| Compound | Symmetry | Functional | Result | observed |
|---|---|---|---|---|
| β-tin germanium | I4_1/amd | PBEsol | ρ 6.57 g/cm³; density of states at the Fermi energy 0.38 per eV per atom | Ge (fcc, Fd-3m): density 5.32 g/cm³ (293 K) |
| TcOsSrNaO6 | P2_1 | r2SCAN | ρ 6.99 g/cm³; signed distance to the hull of all other phases (positive above) 7 meV atom⁻¹; cohesive energy (E_coh) 5.36 eV per atom | - |
| RhHgF6 | R-3 | r2SCAN | ρ 6.19 g/cm³; signed distance to the hull of all other phases (positive above) -44 meV atom⁻¹; cohesive energy (E_coh) 3.07 eV per atom | - |
| HgCo2S4 | Fd-3m | PBE | ρ 6.10 g/cm³; signed distance to the hull of all other phases (positive above) 16 meV atom⁻¹; cohesive energy (E_coh) 3.54 eV per atom | - |
| tellurium chloride pentafluoride (TeClF5) | P-1 | r²SCAN+rVV10 | ρ 3.65 g/cm³; signed distance to the hull of all other phases (positive above) 9 meV atom⁻¹; cohesive energy (E_coh) 3.13 eV per atom | - |
| Fe2CoSe4 | Pban | r2SCAN | ρ 4.75 g/cm³; cohesive energy (E_coh) 3.80 eV per atom | - |
| Mo2W11C13 | P-6m2 | r2SCAN | ρ 14.55 g/cm³; signed distance to the hull of all other phases (positive above) 1 meV atom⁻¹; cohesive energy (E_coh) 7.79 eV per atom; density of states at the Fermi energy 0.14 per eV per atom | - |
| ordered GeSe0.5S0.5 | Pm | r²SCAN+D4 | ρ 4.60 g/cm³; signed distance to the hull of all other phases (positive above) 43 meV atom⁻¹ | - |
| V3Sc2Na3O12 | Ia-3d | r2SCAN | ρ 3.37 g/cm³; signed distance to the hull of all other phases (positive above) -47 meV atom⁻¹; cohesive energy (E_coh) 5.86 eV per atom | - |
| Mn5Ni7Cu4Ge4 | C2 | r2SCAN | ρ 8.36 g/cm³; signed distance to the hull of all other phases (positive above) 59 meV atom⁻¹; cohesive energy (E_coh) 4.18 eV per atom; density of states at the Fermi energy 0.46 per eV per atom | - |
| TlP4F | P2_1/m | r²SCAN+rVV10 | ρ 4.85 g/cm³; signed distance to the hull of all other phases (positive above) 44 meV atom⁻¹; cohesive energy (E_coh) 3.51 eV per atom | - |
| RbFeCrSe2 | I-4m2 | r2SCAN | ρ 4.86 g/cm³; signed distance to the hull of all other phases (positive above) 96 meV atom⁻¹; cohesive energy (E_coh) 3.57 eV per atom | - |
| RbMn3Co2In6 | P6/mmm | r2SCAN | ρ 6.92 g/cm³; cohesive energy (E_coh) 2.90 eV per atom; density of states at the Fermi energy 0.54 per eV per atom | - |
| BiLuSe3 | C2/m | r²SCAN+rVV10 | ρ 7.15 g/cm³; signed distance to the hull of all other phases (positive above) 27 meV atom⁻¹; cohesive energy (E_coh) 4.27 eV per atom | - |
| TmRbS2 | R-3m | PBE | ρ 4.92 g/cm³; signed distance to the hull of all other phases (positive above) -174 meV atom⁻¹ | - |
| Be3CuEu2Ge4 | P-4m2 | r2SCAN | ρ 6.87 g/cm³; signed distance to the hull of all other phases (positive above) 27 meV atom⁻¹; cohesive energy (E_coh) 3.90 eV per atom; density of states at the Fermi energy 0.37 per eV per atom | - |